compound & symmetry & system & theory & remark & result \\
\hline
amorphous In-Ga-Zn oxide (In:Ga:Zn = 2:3:1) & - & O atom (bonded to 2 Ga and 1 Zn; 3.53 Å from the defect) at interstitial H (charge -1; as H on metal; nearest metals Ga at 1.7 Å, Zn at 1.8 Å, Ga at 2.7 Å, Ga at 3.1 Å and In at 3.2 Å) & DFT-r2SCAN & such values missed their lab check; a learned potential made the glass; usually not the lowest form at this charge & nuclear quadrupole coupling constant C_Q of ¹⁷O 4.89 MHz; asymmetry η$_{Q}$ of the quadrupole coupling tensor 0.77 \\
gas-phase abstraction from Nb(CH$_{3}$)$_{3}$Cl$_{2}$ by atomic oxygen to form Nb(CH$_{2}$)(CH$_{3}$)$_{2}$Cl$_{2}$ and OH & - & - & PW6B95-D3(BJ)//ωB97X-D3(BJ) & the same calculation in ωB97M-V missed its lab check on transition metals' reaction enthalpies; a species has a lower, rearranged form & enthalpy of reaction at 298 K -26.4 kJ mol⁻¹ \\
the reaction CCCC(C)O* → CCCCC* + O* on Al/Cu-terminated η2-CuAl(001) (axes b < c < a) & - & - & rev-vdW-DF2 & the surface itself rearranges & transition-state C–O bond length for the bond being broken 1.85 Å; imaginary frequency of the transition state (magnitude, rigid slab) 386 1/cm; net Bader charge of the adsorbate at the transition state -4.17 e; ZPE correction to the forward barrier -0.08 eV \\
cubic indium oxide & - & Zn–H complex ($\mathrm{Zn_{In}}$–$\mathrm{H_{i}}$), most stable configuration of each charge state & DFT-HSE06 & not checked against measurements & charge-state +1 relaxation volume, Fermi level pinned to the valence band edge 0.7 Å³; relaxation volume of the defect with charge +1, electron chemical potential at the CBM 6.6 Å³ \\
clean (101) face of TiO$_{2}$ in the anatase structure & - & intact adsorbed CO, surface coverage 0.86 nm⁻² & r2SCAN on r2SCAN+rVV10 geometries & - & vacuum level (VL) shift due to the adsorbate, referenced to the adsorbate-free surface -0.25 eV \\
Al diffusion along the Σ7 (321)[-111] symmetric tilt grain boundary in fcc Cu & - & - & DFT-PBEsol & the same calculation in r2SCAN missed its lab check & segregation energy from the energetically most favorable site in bulk copper (negative if exothermic) -0.18 eV \\
SiHCl$_{3}$* ⟶ SiCl$_{3}$* + H* on a 6.3 nm⁻² Cl-precovered, Si-terminated PtSi(011) surface (b < a < c) & - & supercell area of 1.58 nm² & harmonic transition-state theory on RPBE//rev-vdW-DF2 & the surface itself rearranges; may be too fast, as any rise to the separated fragments isn't counted & log10 of the unblocked reaction probability per gas-surface encounter at 300 °C (no blocking by the layer) -27.7 \\
a-In-Zn-O (cation ratio In:Zn = 1:2) & - & O atom (neighbours Zn at 1.91 Å (which has 4 O), Zn at 2.00 Å (4 O), In at 2.15 Å (5 O), In at 2.27 Å (4 O); 2.49 Å from the defect) at an O vacancy with one H 3.9 Å away (charge 0; as H on metal; the missing O was bonded to 1 In and 3 Zn; the metals nearest to the vacant site are In at 1.9 Å, Zn at 1.9 Å, In at 2.4 Å, In at 2.6 Å and Zn at 3.2 Å) & LAK on r2SCAN geometries & not checked against measurements; a learned potential made the glass; it may ionize in a larger cell; this form is never the stable one in HSE06 & ¹⁷O a$_{iso}$ -66.1 MHz; ¹⁷O hyperfine tensor eigenvalue closest to zero -53.0 MHz; ¹⁷O hyperfine principal value (intermediate in magnitude) -53.6 MHz; ¹⁷O hyperfine principal value (largest in magnitude) -91.7 MHz \\
Cu$_{2}$O (cuprous oxide) & No. 224 & Zn–Zn complex ($\mathrm{Zn_{Cu}}$–$\mathrm{Zn_{Cu}}$), most stable configuration of each charge state & DFT-HSE06 & not checked against measurements & change in defect formation energy at -1.5% volumetric strain under hydrostatic deformation, charge state 0 58 meV; change in defect formation energy at +1.5% volumetric strain under hydrostatic deformation, charge state 0 -67 meV; change in defect formation energy at -2% biaxial strain in the (001) plane, most favorable orientation, charge state 0 -6 meV; change in defect formation energy at +2% biaxial strain in the (001) plane, most favorable orientation, charge state 0 -83 meV; change in defect formation energy at -1% strain under uniaxial stress along [110] for charge state 0, most favorable orientation -3 meV; change in defect formation energy at +1% strain under uniaxial stress along [110] for charge state 0, most favorable orientation -31 meV \\
2H-aluminum nitride & - & Ca–Ti complex ($\mathrm{Ca_{Al}}$–$\mathrm{Ti_{Al}}$), most stable configuration of each charge state & DFT-HSE06 & its two charges lie on unlike sites or axes; not checked against measurements & defect level E(0/-1) − E$_{v}$, hydrostatic strain with ΔV/V₀ = -1.5% 4.254 eV; defect level E(0/-1) − E$_{v}$, hydrostatic strain with ΔV/V₀ = +1.5% 4.144 eV; ε(0/-1) − E$_{VBM}$ at -2% biaxial (001) strain 4.503 eV; ε(0/-1) − E$_{VBM}$ at +2% biaxial (001) strain 3.862 eV; ε(0/-1) − E$_{VBM}$ for the lowest-energy orientation under [100] uniaxial stress at -1% strain 4.264 eV; ε(0/-1) − E$_{VBM}$ for the lowest-energy orientation under [100] uniaxial stress at +1% strain 4.138 eV \\
gaseous IrF3Cl & - & name: chlorotrifluoroiridium & G0W0@ωB97X-D3(BJ)//ωB97X-D3(BJ) & not checked against measurements & ionization energy of occupied level 13, counted from the highest, degenerate levels grouped 15.1 eV; ionization energy of occupied level 14, counted from the highest, degenerate levels grouped 15.4 eV; ionization energy of occupied level 15, counted from the highest, degenerate levels grouped 16.0 eV; ionization energy of occupied level 16, counted from the highest, degenerate levels grouped 16.1 eV; ionization energy of occupied level 17, counted from the highest, degenerate levels grouped 16.8 eV; ionization energy of occupied level 18, counted from the highest, degenerate levels grouped 17.3 eV \\
boron at the coincidence-lattice interface of molybdenum (110) with the (0001) face of β-phase Si$_{3}$N$_{4}$ & - & one impurity atom per 1.05 nm², near-coincidence match of 15:2 surface cells, in-plane rotation 19.5°, misfit accommodated by straining Si$_{3}$N$_{4}$ 3.6% and 1.5% & DFT-r2SCAN & not checked against measurements; an idealized interface, with no sites tried inside the Si3N4 & segregation energy at the most stable site, relative to an interstitial site in bulk Mo (negative = favorable segregation) -2.08 eV \\
In-Ga-Zn oxide (amorphous, 1:3:6 metal atomic ratio) & - & Zn atom (bonded to 4 O; 3.48 Å from the defect) at an O vacancy (charge +2; the missing O was bonded to 1 In, 1 Ga and 2 Zn; nearest metals Ga at 2.2 Å, Zn at 2.2 Å, Zn at 2.3 Å, In at 2.5 Å and Zn at 2.9 Å) & LAK on r2SCAN geometries & such values missed their lab check; a learned potential made the glass & ⁶⁷Zn NMR quadrupolar coupling parameter C_Q 25.0 MHz \\
thermal ALD of CuAl2 on Al-terminated θ-CuAl2(001) from Cu(hfac)2, then AlH3(N(CH3)3) & - & doses: 10 Pa for 2 s then 100 Pa for 10 s, with 5 s purges, hfac: hexafluoroacetylacetonate & a mean-field microkinetic model on optB88-vdW//rev-vdW-DF2 (worse than guessing on published processes) & this model missed its lab check; the precursor already loosens a ligand as it lands; the model has no sink for the precursor's carbon, so any that stays limits growth; saturation is unsure, as dense layers rebuild the surface; the cycles deposit an excess of the co-reactant's metal, off the film's composition, with solid Al2O3 favoured; the co-reactant alone keeps depositing its own metal; not yet steady & net areal density of Al atoms added per cycle at 100 °C 530 atoms/nm²; net areal density of Cu atoms added per cycle at 100 °C 0.20 atoms/nm²; net areal density of Cu atoms added per cycle at 400 °C 0.29 atoms/nm² \\
a-Ga-Zn-O (cation ratio Ga:Zn = 5:1) & - & O atom (bonded to 2 Ga and 2 Zn; 2.85 Å from the defect) at an O vacancy holding one H (charge -1; as H on metal; the missing O was bonded to 3 Ga; nearest metals Ga at 1.6 Å, Ga at 2.1 Å, Ga at 2.2 Å, Zn at 3.2 Å and Ga at 3.6 Å) & HSE06 on r2SCAN geometries & such values missed their lab check; a learned potential made the glass; metals trap two of the electrons & nuclear quadrupole coupling constant C_Q of ¹⁷O 2.97 MHz \\
SiO2 on Si3N4 & - & Si atom (bonded to 4 N at 1.71 to 1.84 Å; 3.1 Å from the defect's centre; 6.9 Å into the amorphous Si3N4 from the other interface) at an N vacancy (charge -2; spin moment 1 μB; 4.6 Å into the amorphous Si3N4 from the interface) in a stack & HSE06 ΔSCF & atoms' shifts narrowly missed their lab check; one small model of the interface; the mean of any spin-split line; atoms move off their sites; the frozen core made Si's shifts 12% too large in test molecules & defect-induced shift in the Si 2p binding energy of the same atom -1.32 eV \\
H loss from Si$_{3}$H$_{8}$* to give SiH$_{3}$SiH$_{2}$SiH$_{2}$* and H* on the Si-terminated (10$\bar{1}$2) facet of TaSi$_{2}$ already carrying 9.2 Cl adatoms per nm² & - & supercell area of 1.53 nm² & RPBE//rev-vdW-DF2 & the surface itself rearranges; an adsorbed state may be short-lived; it may split as it lands; the layer has a lower arrangement that the search missed; the layer rearranges into a higher form than its reference, and a lower one may exist; may include a further rebuilding of the surface; the layer is metastable; getting through the layer probably has a higher barrier; the reactant is unbound in this method, so this means little; the top lies below the separated reactants or products & E$_{TS}$ − E$_{IS}$, with the adsorbed reactant as initial state 1.96 eV \\
the reaction Rh(EtCp)(CO)2* + H* → Rh(CO)2* + EtCpH* on Rh(111) & - & EtCpH: 1-ethylcyclopentadiene & harmonic transition-state theory on optB88-vdW//rev-vdW-DF2 & the same calculation in rev-vdW-DF2 missed its lab check on barriers; a ligand is bound by another atom than usual; the path may rise further; only an estimate, as no saddle converged & log10 of the reverse rate coefficient in s⁻¹ per surface site at 300 °C, for unit coverages of the reacting species 4.3 \\
Ru(0001), with a quarter layer of O in hcp hollows (2×2) & - & recoil ejection of O from the surface, outermost O atom with 3 O-Ru bonds to the surface, 6.322 eV recoil along the outward surface normal, 1.01 nm² cell, 0 K, single trajectory & r2SCAN molecular dynamics & - & net upward shift of the oxygen atom 6.41 fs into the trajectory 0.53 Å; net upward shift of the oxygen atom 14.41 fs into the trajectory 1.06 Å; net upward shift of the oxygen atom 26.23 fs into the trajectory 1.58 Å; net upward shift of the oxygen atom 39.73 fs into the trajectory 2.02 Å; net upward shift of the oxygen atom 60.73 fs into the trajectory 2.57 Å \\
protonolysis reaction WCl$_{2}$F$_{4}$(g) + HCl(g) → WCl$_{3}$F$_{3}$(g) + HF(g) & - & - & ωB97M-V//ωB97X-D3(BJ) & this method missed its lab check on transition metals' reaction enthalpies & enthalpy of reaction at 298 K 41.9 kJ mol⁻¹; ΔG of reaction at 100 °C and 1 bar 38.6 kJ mol⁻¹; ΔG of reaction at 200 °C and 1 bar 37.8 kJ mol⁻¹; ΔG of reaction at 300 °C and 1 bar 36.9 kJ mol⁻¹; ΔG of reaction at 400 °C and 1 bar 36.1 kJ mol⁻¹ \\
Ru diffusion along the coincidence interface of Rh(111) with Si-terminated 3C-SiC(111) & - & matched at 4:3 surface cells, rotated by 30°, SiC strained by 0.7% and 0.7% & RPBE & the same calculation in r2SCAN missed its lab check; an idealized interface & excess energy of Ru on a substitutional site over the most favorable Ru configuration there 0.00 eV; energy of the Ru_Rh–V_Rh pair relative to the most stable Ru state there 1.36 eV \\
alpha-alumina & - & Hf–Zn complex ($\mathrm{Hf_{Al}}$–$\mathrm{Zn_{Al}}$), charge -1, spin 1/2, about C1 symmetry, nucleus: Zn with 6 O at 1.91 to 2.25 Å, part of the defect, 2.82 Å from the atom with the most spin & DD-PBE0 on HSE06 geometries & - & eQV_zz/h (⁶⁷Zn) 17.9 MHz; Voronoi spin population of the atom 0.007 electrons \\
W (tungsten) & No. 229 & random distribution of Cu on the W sublattice, concentration of 12.0 per 100 host sites & DFT-PBEsol & - & density of states at the Fermi level 0.53 states/(eV atom) \\
a-Ga-Zn-O (cation ratio Ga:Zn = 1:1) & - & O atom (bonded to 2 Ga and 2 Zn at 1.89 to 2.14 Å), defect-free, melt-quenched sample 7 & DFT-r2SCAN & such values missed their lab check; a learned potential made the glass & nuclear quadrupole coupling constant C_Q of ¹⁷O -3.35 MHz; asymmetry η$_{Q}$ of the quadrupole coupling tensor 0.86 \\